Simulation summary

With HSE06, we obtain for Li2SrTiO4 (space group P3121) a volume per atom of 12 Å3/atom. With r²SCAN, we obtain for BeAlF5 (space group #85) a volume per atom of 10 Å3/atom. Calculations on Ti3O3N2 (space group #63) with r2SCANh yield a volume per atom of 11 Å3/atom. Calculations on KPbVO4 (space group #40) with r²SCAN yield a volume per atom of 17 Å3/atom.